First-principles data

Y2ZnNi3 (R-3m) | MS1 | DOS near EF (about ±0.2 eV): 0.659 states/eV per atom
Li₆TeO₆ (R3̄) | HISS+SOC | computed minimum direct energy gap: 6.492 eV
NbV₂Si (Ama2) | PBEsol | Debye temperature (elastic): 444.2 K
MgGaAl (I4mm) | PBEsol | bulk elastic modulus: 56 GPa
LuSc₃C₂Cl₄ (Pm) | HSE06+D3(BJ) | V/N: 17.9 A^3/atom
Mo₃N (P6̄m2) | rVV10 | DOS near EF (about ±0.2 eV): 1.178 states/eV per atom | ⟨vF⟩: 2.780 10⁵ m/s
Rb₂Au₂Se₃S (Amm2) | PET-OMat-S (machine-learned potential) (remark: without LO-TO splitting) | highest phonon wavenumber at q = 0 (without LO–TO splitting): 298 cm^-1
TaNbMo₄ (P3̄m1) | RPA@r²SCAN | formation energy from the elements: -0.10 eV per atom
AuNiTe₂ (R3̄m) | AM05 | V/N: 20.4 A^3/atom
CsRbCaH₄ (I4mm), +4.5% shear strain between [100] and [001] | PBEsol | energy difference ΔE with respect to the unstrained lattice: 1.185 meV per atom | shearing stress (τ): 0.394 GPa
Al₆TeO₁₂ (R3̄) | r2SCAN (remark: without LO-TO splitting) | highest phonon wavenumber at q = 0 (without LO–TO splitting): 812 cm^-1
In2Ga2BAs5 (I-4m2), +3% uniaxial strain along [110] | r2SCAN | wavenumber of the lowest-lying optical phonon at the Brillouin zone centre (negative if imaginary): 46.08 cm^-1
VWRhPt (Pmmm), +1.5% shear strain between [100] and [001] | HSEsol | DOS near EF (about ±0.2 eV): 0.384 states/eV per atom | ⟨vF⟩: 7.456 10⁵ m/s | energy difference ΔE with respect to the unstrained lattice: 1.907 meV per atom | shearing stress (τ): 2.958 GPa
WOF₃ (Cmcm), +2.4% biaxial strain in the (100) plane | rVV10 | V/N: 13.4 A^3/atom
Sc₃Zr₂TiCo₆ (Cmmm), -1.2% biaxial strain in the (001) plane | PBEsol (remark: without LO-TO splitting) | highest phonon wavenumber at q = 0 (without LO–TO splitting): 291 cm^-1
W4GeSi7 (P4mm) | MACE-MPA-0 (machine-learned potential) (remark: without LO-TO splitting) | highest phonon wavenumber at q = 0 (without LO–TO splitting): 406 cm^-1
Hf₂ZrS₂Se₄ (C2/m) | rMS-RPBEl (remark: doubtful: it includes the strain energy of another functional's geometry) | formation energy from the elements: -1.37 eV per atom
MgCd₃Te₄ (R3m) | mTASK | computed minimum direct energy gap: 2.379 eV
LuZrGe4 (Pm) | PET-OMAD-S (machine-learned potential) | bulk elastic modulus: 94 GPa
Sc₂ZrAlN (P4/mmm) | MS2 | DOS near EF (about ±0.2 eV): 0.504 states/eV per atom
Ga₃InNAs₃ (Pmm2) | HSE06 (remark: doubtful) | computed energy band gap: 0.25 eV
MgSbAs (Pna2₁) | optPBE-vdW | V/N: 32.0 A^3/atom
CuAuHgSiSe₄ (I4̄) | r2SCAN | max. Γ phonon freq. (computed cell): 387.5 cm^-1
Ca₂CdAsSb (Cmc2₁) | optPBE-vdW | computed minimum direct energy gap: 0.726 eV
CuGa₃As₂Te₂ (P4̄m2) | LDA (remark: without LO-TO splitting) | highest phonon wavenumber at q = 0 (without LO–TO splitting): 260 cm^-1
ScNi5 (F-43m) | PBEsol | DOS near EF (about ±0.2 eV): 1.427 states/eV per atom | G_VRH: 87.83 GPa | E_VRH: 227.7 GPa | stiffness matrix element C11: 286.9 GPa | stiffness matrix element C12: 136.3 GPa | stiffness matrix element C44: 97.33 GPa
Sc₂PdAu (Fm3̄m) | rSCAN | DOS near EF (about ±0.2 eV): 0.689 states/eV per atom | ⟨vF⟩: 5.736 10⁵ m/s
tetrataenite (NiFe), +1.5% biaxial strain in the (110) plane, other dimensions held | EAM (force field) | wavenumber of the lowest-lying optical phonon at the Brillouin zone centre (negative if imaginary): 288.7 cm^-1
Ba₂CuZn (R3m), at 4.5 GPa | HSE06 (remark: without LO-TO splitting) | highest phonon wavenumber at q = 0 (without LO–TO splitting): 158 cm^-1
HfS₂BrCl (P1) | HSE06+D3 | computed energy band gap: 2.61 eV
Zr4AgZn (P4/mmm) | r2SCAN | formation energy from the elements: -0.16 eV per atom
Ru2AlSi (Fm-3m), +1% uniaxial strain along [110] | HSE06 | computed energy band gap: 0.00 eV